Computed values

Within PW91, NbW2Mo2 (Fmmm) is found to have a D(EF) of 0.486 states/eV per atom.